Calculated properties

VGa26N27(100) surface in Fm-3m by r2SCAN meta-GGA => ionisation energy 4.00 eV